Simulation summary

At the MACE-MPA-0+D3(BJ) (machine-learned potential) level, Al4As3P [P-43m] shows an isotropic shear modulus μ (Hill approximation) of 37.41 GPa, a VRH-averaged elastic modulus E of 98.98 GPa, an ω_max(Γ) of the simulation cell of 385.0 cm^-1, a ΔH_mix relative to AlP (F-43m) and AlAs (F-43m) of 5.061 meV/atom, a Poisson's ratio (Hill) of 0.323 and a Vickers hardness H_V from an empirical formula of 5.649 GPa. At the PBE+D3(BJ) level, the (100) surface of orthorhombic ZnGeN2 [Pna21] (13.8 Å film) (remark: doubtful: it includes the strain energy of another functional's geometry) shows a surface energy per unit area of 1.89 J m⁻². At the PET-OMat-S (machine-learned potential) level, the (11-20) surface of NiZnInSb [P3m1] (6.4 Å slab) shows a surface energy per unit area of 0.72 J m⁻². At the PBE level, neutral V_{Zn} (site 5 of 5) in Zn5S4Se [Cm] (simulation box of 30 atoms) shows a theoretical largest gap near E_F of 1.856 eV and a theoretical energy gap between occupied and unoccupied states of 0.000 eV. At the PBE level, MoSi2-type Hf2Cu [I4/mmm] shows a formation enthalpy of -0.16 eV/atom. According to PBE, neutral V_{Al} (site 2 of 5) in WMoAl10 [P312] (36-atom simulation cell, with respect to the elemental phases) (remark: doubtful: it includes the strain energy of another functional's geometry) has an E_form of 1.86 eV. According to HSE06@PBE, the (11-20) surface of MgCdSe2 [R3m] (4.3 Å slab) has an ionisation energy of 6.70 eV. According to r²SCAN+rVV10, Sb substituting for Nb (next to 4 S and 2 Se) in NbWSSe3 [Pmm2] (1 in 4) has an a-axis length of 3.399 angstrom, a lattice constant b of 12.74 angstrom, a cell length c of 5.942 angstrom, a mean distance between the dopant and its 6 nearest neighbours of 2.647 angstrom and a ΔV_atom/V_atom of 3.210 %.